r²SCAN predicts that the zirconium aluminum sulfide Zr6Al2S (P21/c) has a field gradient Vzz (Al) of 1.42 ×10²¹ V/m², a field gradient's asymmetry (Al) of 0.56, a quadrupole coupling size (Al) of 5.03 MHz, a highest NQR line (Al) of 1.43 MHz, a field gradient Vzz (S) of -0.87 ×10²¹ V/m² and a field gradient's asymmetry (S) of 0.20. r2SCAN+rVV10 predicts that C8H18Cl4Si2 (P-1) has a field gradient Vzz (Si) of -7.62 ×10²¹ V/m² and a field gradient's asymmetry (Si) of 0.50.